InGa6AlN8 (space group P-42m, no. 111) by HISS+SOC -> computed smallest direct gap 3.576 eV